Calculated properties

Hf2MoAl (space group P4/mmm) by r2SCAN -> field gradient Vzz (Hf) 3.27 ×10²¹ V/m², field gradient's asymmetry (Hf) 0.00, quadrupole coupling size (Hf) 267 MHz, highest NQR line (Hf) 57.2 MHz, field gradient Vzz (Mo) 7.74 ×10²¹ V/m², field gradient's asymmetry (Mo) 0.00
KGd(CO$_3$)$_2$ (space group #15) by r2SCAN -> mean Bader charge (K) 0.89 e, mean Bader charge (Gd) 2.29 e, mean Bader charge (C) 2.37 e, mean Bader charge (O) -1.32 e
Sc$_2$Si (space group #62) by r2SCAN -> shear modulus 50.0 GPa, Young's modulus 125 GPa, Poisson ratio 0.25, density 3.19 g/cm³, hydrostatic bulk modulus 84.1 GPa, universal anisotropy index 0.15
Ti$_3$Ga$_5$ (space group #63) by r2SCAN -> resistivity times mean free path along worst axis 22.3 ×10⁻¹⁶ Ω m²